triclinic Hf₂Nb₂Ta₃TiC₈ (P1) was studied in r²SCAN, where its N(E) within ~0.4 eV of E_F equals 0.291 states/eV per atom and its excess enthalpy over a mechanical mixture of C2/m HfNbTi₂C₄ and C2/m HfNbTa₂C₄ equals -12.74 meV/atom.

Within vdW-DF3-opt1, V_Pd⁰ (site 4 of 4) in tetragonal ZrPd₉Sb₂ (P4/mmm) (24 atoms/cell) is found to have a N(E) within ~0.4 eV of E_F of 0.503 states/eV per atom.

Within GGA-PBEsol, Au_Pt in B20 PtAl (P2₁3) (on 1 of 32 sublattice sites) is found to have a N(E) within ~0.4 eV of E_F of 0.162 states/eV per atom.

monoclinic Ti₃Nb₃C₂N₄ (Pm) was studied in BLYP, where its N(E) within ~0.4 eV of E_F equals 0.401 states/eV per atom.

Sc4AsS4 (I4/m) was studied in r²SCAN, where its N(E) within ~0.4 eV of E_F equals 0.298 states/eV per atom.

orthorhombic Ta₆Mo₅Co (Immm) was studied in HSE, where its N(E) within ~0.4 eV of E_F equals 0.458 states/eV per atom.

Bi_Se (site 4 of 4) in orthorhombic Ta₃MnSe₈ (Imm2) (on 1 of 16 sublattice sites) was studied in rVV10 (remark: not the ground state), where its N(E) within ~0.4 eV of E_F equals 0.544 states/eV per atom, its spin polarization around the Fermi energy equals -19.01 %, its M_tot per cell equals 3.436 μ_B and its maximum local spin moment equals 2.106 μ_B.

Fe_Ru in tetragonal MoRu₂Ni (P4/mmm) (on 1 of 16 sublattice sites) was studied in r²SCAN, where its N(E) within ~0.4 eV of E_F equals 0.736 states/eV per atom, its spin polarization around the Fermi energy equals 0.50 %, its M_tot per cell equals 2.632 μ_B and its maximum local spin moment equals 2.777 μ_B.

A15 Cr was studied in HISS, where its N(E) within ~0.4 eV of E_F equals 0.378 states/eV per atom.

Y6Sb5Se (C2/m) was studied in GGA-PBEsol, where its N(E) within ~0.4 eV of E_F equals 0.233 states/eV per atom.

Within optPBE-vdW, Ta4Co3IrGe4 (R3m) (remark: doubtful: the average over energy may be far from the value at the Fermi level itself, and can even change the other way) is found to have a N(E) within ~0.4 eV of E_F of 0.552 states/eV per atom.

Within HSE, cubic SrPdP (P2₁3) is found to have a N(E) within ~0.4 eV of E_F of 0.304 states/eV per atom.

Within r²SCAN, Sn_Hf (site 4 of 5) in rhombohedral Hf₅TiNbN₇ (R3m) (Sn doping level: 6.67%) is found to have a N(E) within ~0.4 eV of E_F of 0.314 states/eV per atom.

tetragonal FeCoPd₂ (I4/mmm) was studied in r²SCAN, where its N(E) within ~0.4 eV of E_F equals 0.536 states/eV per atom, its spin polarization around the Fermi energy equals -52.66 % and its maximum local spin moment equals 3.364 μ_B.

V_Nb⁰ (site 2 of 4) in orthorhombic Nb₄VC₂N₃ (Amm2) (50 atoms/cell) was studied in r²SCAN+SOC, where its N(E) within ~0.4 eV of E_F equals 0.500 states/eV per atom.

Within HSE, a neutral Sn interstitial in AuIn2Sn2Sb (R-3m) (24-atom cell) (remark: doubtful: the cells may differ in a second way, such as a distortion that only some of them made, so their differences needn't come from the stated change) is found to have a N(E) within ~0.4 eV of E_F of 0.373 states/eV per atom.

tetragonal Ir₂RhGa₄ (I4/mmm) was studied in HISS, where its N(E) within ~0.4 eV of E_F equals 0.298 states/eV per atom.

Within HSE, Ge_Pt (next to 3 Pt and 3 Te) in monoclinic Pt₂Te₃ (C2/m) (on 1 of 12 sublattice sites) is found to have a N(E) within ~0.4 eV of E_F of 0.262 states/eV per atom.

A neutral Sb vacancy in Ni2SnSb (P-6m2) (32-atom cell) was studied in r²SCAN+rVV10, where its N(E) within ~0.4 eV of E_F equals 0.499 states/eV per atom.

tetragonal ScIr₂NiB (P4/mmm) was studied in r²SCAN+rVV10, where its N(E) within ~0.4 eV of E_F equals 0.298 states/eV per atom.

Within GGA-PBEsol, trigonal Zn₂Au₁₀Ga₉Sb₉ (P31m) (dopants on nearby sites) is found to have a N(E) within ~0.4 eV of E_F of 0.363 states/eV per atom.

Within HSE, trigonal Li₂ZnSi (P3̄m1) is found to have a N(E) within ~0.4 eV of E_F of 0.062 states/eV per atom.

Within r²SCAN, V_Mg⁰ in tetragonal Mg₂NiGa₈ (P4/mmm) (33 atoms/cell) is found to have a N(E) within ~0.4 eV of E_F of 0.333 states/eV per atom.

Within HISS, V_Co⁰ in cubic RuCoGaSi (F4̄3m) (32 atoms/cell) is found to have a N(E) within ~0.4 eV of E_F of 0.183 states/eV per atom.

Within DFT-LDA, Zr_Pt⁰ in tetragonal Zr₂PtPdCu₂In₂ (P4̄m2) (32 atoms/cell) is found to have a N(E) within ~0.4 eV of E_F of 0.552 states/eV per atom.

Sc_Ir in trigonal IrGe₄ (P3₁21) (Sc doping level: 16.7%) was studied in r²SCAN, where its N(E) within ~0.4 eV of E_F equals 0.292 states/eV per atom.

In_Mg in tetragonal MgLa₅Sc₂ (I4mm) (on 1 of 4 sublattice sites) was studied in GGA-PBEsol, where its N(E) within ~0.4 eV of E_F equals 1.359 states/eV per atom.

Within HLE17, As_O in modified-fluorite RuO₂ (on 1 of 16 sublattice sites) is found to have a N(E) within ~0.4 eV of E_F of 0.627 states/eV per atom.

Within r²SCAN+SOC, monoclinic La₃GeSe₂ (C2/m) is found to have a N(E) within ~0.4 eV of E_F of 0.351 states/eV per atom.

Pᵢ⁰ in orthorhombic ordered InP₀.₈₇₅As₀.₁₂₅ (Pmmm) (32 atoms/cell) was studied in r²SCAN+D3(BJ), where its N(E) within ~0.4 eV of E_F equals 0.267 states/eV per atom.

Within r²SCAN+SOC, Bi_Mo in WC-type MoC (on 1 of 18 sublattice sites) is found to have a N(E) within ~0.4 eV of E_F of 0.255 states/eV per atom.

Na_Sr in tetragonal SrCa₂Cu₂ (P4/mbm) (on 1 of 6 sublattice sites) was studied in r²SCAN+D4, where its N(E) within ~0.4 eV of E_F equals 0.653 states/eV per atom.